First-principles data

- dissociation HfBr* → Hf* + Br* on Hf/N-terminated HfN(100): rev-vdW-DF2 (remark: this method puts whole depositions too far uphill) reaction energy for separately adsorbed reactants and products 0.56 eV
- the gas-phase addition Mo((CH3)3CN)2(N(CH3)2)2 + N2H4 → Mo((CH3)3CNH)((CH3)3CN)(N(CH3)2)2(NH2NH): transition-state theory with Eckart tunneling on PBE0-D3(BJ)//ωB97X-D3(BJ) (remark: not checked against measurements; may be far slower at low pressure) log10 of the bimolecular rate constant in cm³/(molecule·s) at 100 °C (high-pressure limit) -28.4, log10 of the bimolecular rate constant in cm³/(molecule·s) at 200 °C (high-pressure limit) -25.9, log10 of the bimolecular rate constant in cm³/(molecule·s) at 300 °C (high-pressure limit) -24.1, log10 of the bimolecular rate constant in cm³/(molecule·s) at 400 °C (high-pressure limit) -22.8
- amorphous 2:3:1 indium-gallium-zinc oxide, In atom (bonded to 5 O; to 6 O without the defect; 3.18 Å from the defect) at interstitial H (charge -1; as H on metal; nearest metals In at 1.8 Å, Ga at 1.9 Å, In at 2.5 Å, Zn at 2.6 Å and In at 3.2 Å): HSE06 on r2SCAN geometries (remark: such values missed their lab check, which had only other elements; a learned potential made the glass; usually not the lowest form at this charge) ¹¹⁵In nuclear quadrupole coupling constant (C_Q) -209 MHz
- PtSSe-on-PtS2 bilayer, AbC BcA stacked, with the PtSSe layer ordered Se-Pt-S upward, sites lettered from the bottom, anions in capitals, strained to a common lattice: HSE06-D3(BJ) on r2SCAN+rVV10 geometries (remark: not checked against measurements) electrostatic potential difference (vacuum above minus vacuum below) -688.5 mV
- La2Hf2O7 (amorphous), reaction La-O + HCl → La-Cl + H-O of one molecule with one La-O bond, at one 2.41 Å bond picked for a low transition state and for a low product, with the attacked La bonded to 6 O, and the leaving O to 1 Hf and 2 La at angles of 86° and 117° to the bond, in the product: r2SCAN+rVV10 (remark: a learned potential made the glass; other bonds change too; the molecule falls apart with no barrier; the attacked bond doesn't fully break) La–O distance (attacked atom to leaving atom) 2.89 Å, distance from the molecule-derived Cl to the attacked La site 3.22 Å, Cl(molecule)–H(transferred) distance 3.54 Å, distance of the transferred hydrogen atom from the leaving oxygen atom 0.99 Å
- Ge monovacancy in the vicinity of the Si0.5Ge0.5(001)/SiO2 interface with Si0.5Ge0.5 epitaxially strained to Si, 2.1 Å into the Si0.5Ge0.5 from interface 1, at a site bonded to 2 Ge + 2 Si: HISS (remark: one site in one model; the defect moves or rebonds away from this site; includes a wider rearrangement of the stack; the carrier is trapped on other atoms nearby; its rebonding leaves an atom further out short of a bond; the same calculation in HSE06 missed its lab check) 0/-1 trap level above the Si0.5Ge0.5 valence band edge 0.64 eV
- zinc blende gallium phosphide in F-43m, Si substitutional on P, net spin 1 μB at charge 0 and 0 μB at charge -1: HISS (remark: this method missed its lab check) (−/0) defect level above the top of the valence band 0.28 eV, (−/0) defect level below the bottom of the conduction band 2.26 eV [experiment: GaP (F-43m): defect level above the valence band = 0.203 eV (for Si, acceptor, on P site), defect level above the valence band = 204 meV (for Si, acceptor, P site, ground state)]
- F at the metal/ceramic-type coincidence boundary joining Cu(111) to the Si-terminated (111) face of 3C-SiC, one solute atom per 0.72 nm², matched at 13:9 surface cells, rotated by 13.9°, SiC strained by -1.4% and -1.4%: r2SCAN (remark: not checked against measurements; an idealized interface, with no sites tried inside the SiC; the conductor would break within itself first; includes a transfer of charge that parted faces wouldn't have) fracture-surface segregation energy of a solute from a substitutional site in bulk Cu to the SiC fracture surface, negative if bound -4.99 eV
- Al0.25Ga0.75N with Si3N4 films on its polar faces, N atom (bonded to 2 Si at 1.72 Å and 1 Ga at 1.90 Å; 2.8 Å from the defect's centre; 1.2 Å into the amorphous Si3N4 from the interface at the metal face (0001) of Al0.25Ga0.75N) at an N dangling bond (backed by two Si and one Ga) (charge 0; spin moment 1 μB; 1.3 Å into the amorphous Si3N4 from the interface at the metal face (0001) of Al0.25Ga0.75N) in a stack: r2SCAN ΔSCF on HSE06 geometries (remark: atoms' shifts narrowly missed their lab check; one small model of the interface; the mean of any spin-split line; the carrier is trapped on other atoms nearby) N 1s core-level shift relative to the same atom in the defect-free structure -0.04 eV
- the reaction Mo((CH3)3CN)2(N(CH3)2)2* → Mo((CH3)3CN)2(N(CH3)2)* + N(CH3)2* on Mo(321) precovered with 3.0 N(CH3)2 per nm², 1.67 nm² cell: optB88-vdW//rev-vdW-DF2 (remark: the same calculation in rev-vdW-DF2 missed its lab check on clean surfaces' barriers; any barrier to entering the layer is left out) TS energy vs. gas-phase reactant 0.32 eV
- strontium-doped Hf0.5Zr0.5O2 in the polar Pca2_1 phase, Sr on 3.12% of cation sites with compensating V_O on 1.56% of O sites, clamped to the polar phase's (111) plane at +3% biaxial strain, in its own lowest orientation, one quasi-random Zr16Hf15SrO63 cell: r2SCAN+rVV10 (remark: not checked against measurements) smallest of the three pseudocubic lattice parameters 5.112 Å, intermediate pseudo-cubic cell parameter 5.135 Å, longest edge of the pseudocubic cell 5.326 Å
- gallium vacancy near the heterointerface of pseudomorphic Al0.25Ga0.75N grown on GaN(0001), 3.6 Å into the GaN from interface 1, the Ga face, (0001), of GaN against Al0.25Ga0.75N, at a site bonded to 4 N: HISS (remark: one site in one model; a metastable level in HSE06; the defect moves or rebonds away from this site; a broken-symmetry spin state; the same calculation in HSE06 missed its lab check) +2/+1 trap level above the GaN valence band edge 0.32 eV
- CH3CHOH adsorbed on Ru(0001) with an Cl precoverage of 5.9 nm⁻², 1.02 nm² cell: rev-vdW-DF2 shortest C-Ru distance (adsorbate C, surface Ru) 2.17 Å, shortest O-Ru distance (adsorbate O, surface Ru) 2.15 Å, intra-adsorbate C–H bond length 1.10 Å, C–C bond length in the adsorbate 1.51 Å, intra-adsorbate C–O bond length 1.48 Å, intra-adsorbate O–H bond length 1.00 Å
- amorphous Si2N2O with 1.7 NH2, 3.4 OH and 3.4 NH per nm², S atom (in CH3O3S, which has no bond to the surface; bonded to 3 O and C; accepting an H bond from N) of reacted MeSO3H (split into CH3O3S (with no bond to the surface) and H (on N)), coverage 0.85 per nm²: r2SCAN ΔSCF on r2SCAN+rVV10 geometries (remark: its lab check passed, but had no case like this; one small patch, and a learned potential made the glass; the surface is metastable, as it has a lower form; other products may be lower) BE(S 2p3/2) relative to E_vac of the surface prior to adsorption (single-line experimental calibration) 172.51 eV
- surface reaction COH* → OH* + C* on HfSi(210) terminated by silicon (axes b < c < a): optB88-vdW//rev-vdW-DF2 (remark: the same calculation in rev-vdW-DF2 missed its lab check) intrinsic activation energy of the surface step, from the adsorbed reactant 0.58 eV
- vanadium disilicide in P6222, C40 structure, in tension along [10-10], other stresses relaxed: r2SCAN deformation energy ΔE at 1% strain in tension 1.5 meV per atom, deformation energy ΔE at 2.5% strain in tension 8.6 meV per atom, deformation energy ΔE at 5% strain in tension 31.6 meV per atom, deformation energy ΔE at 7.5% strain in tension 65.4 meV per atom, deformation energy ΔE at 10% strain in tension 107.1 meV per atom, deformation energy ΔE at 12.5% strain in tension 154.0 meV per atom